Calculated properties

Calculations on the (100) surface of monoclinic Bi<sub>2</sub>Te<sub>2</sub>Se (P2<sub>1</sub>/m, no. 11) (film 12.3 angstroms in thickness) with optB86b-vdW yield an electron affinity (EA) of 4.72 eV. Calculations on a S substitutional on Te (S<sub>Te</sub>) (site 1 of 3) in monoclinic Sc<sub>4</sub>SiTe<sub>3</sub> (P2/c, no. 13) (1/12 substitution) with PBEsol yield a N(E) within ~0.4 eV of E<sub>F</sub> of 0.442 states/eV per atom. With optB88-vdW, we obtain for CaF2-type nickel disilicide a N(E) within ~0.4 eV of E<sub>F</sub> of 0.286 states/eV per atom. With PBEsol+D3, we obtain for a sheet of InAlCl6 (C2) (2 layers) an ionisation energy of 7.71 eV. Calculations on tetragonal LaNiAgSi<sub>2</sub> (P4/nmm, no. 129) with HSE06 yield a calculated energy band gap of 0.00 eV. With r²SCAN, we obtain for Rb4PbBr6 (R-3c) a calculated widest DOS gap near the Fermi level E<sub>F</sub> of 4.350 eV and a calculated occupied-unoccupied gap of 4.350 eV. Calculations on the (010) surface of orthorhombic PbCdSnTe<sub>3</sub> (Imm2, no. 44) (film 12.6 angstroms in thickness) with r²SCAN+SOC yield a N(E) within ~0.2 eV of E<sub>F</sub> of 0.037 states/eV per atom. With PBEsol, we obtain for a Zn substitutional on Mg (Zn<sub>Mg</sub>) in tetragonal MgCe<sub>2</sub>Si<sub>2</sub> (P4/mbm, no. 127) (1/6 substitution) a ΔE<sub>sub</sub> of 0.27 eV. With r²SCAN+rVV10, we obtain for the (10-10) surface of trigonal Cs<sub>2</sub>SrMnBr<sub>6</sub> (P-3m1, no. 164) (film 13.3 angstroms in thickness) a γ<sub>surf</sub> of 0.15 J m-2. With B3LYP, we obtain for SrSe3 (P-421m) a median energy of optical transitions of 5.590 eV. Calculations on a Bi substitutional on Y (Bi<sub>Y</sub>) in AlB2-type yttrium diboride (1/8 substitution) with PBEsol yield a N(E) within ~0.4 eV of E<sub>F</sub> of 0.307 states/eV per atom. Calculations on the (100) surface of ZrNi2Si2 (I4/mmm) (7.5 Å film) with HSE06 yield a N(E) within ~0.2 eV of E<sub>F</sub> of 0.538 states/eV per atom. With LDA, we obtain for the (11-20) surface of InAl3PAs3 (P3m1) (6.1 Å film) an electron affinity (EA) of 4.53 eV. Calculations on Hg substituting for Al in VAl12 (Im-3) (1 in 24) with HSE06 yield a N(E) within ~0.4 eV of E<sub>F</sub> of 0.426 states/eV per atom. Calculations on orthorhombic ordered Cs<sub>0.5</sub>K<sub>0.5</sub>MgSb<sub>0.5</sub>As<sub>0.5</sub> (Imm2, no. 44) with DD-RSH-CAM yield a calculated energy band gap of 1.93 eV. With HSEsol+SOC, we obtain for the (100) surface of orthorhombic Sr<sub>2</sub>BeP<sub>2</sub> (Cmc2<sub>1</sub>, no. 36) (film 3.9 angstroms in thickness) a calculated lowest direct bandgap of 2.142 eV.